Simulation summary

Compound, Symmetry, Method, Bulk modulus K [GPa]
IrSi2, "Fm-3m, No. 225", BLYP, 147
WMoCr2C2, "Pm, No. 6", SevenNet-l3i5 (machine-learned potential), 282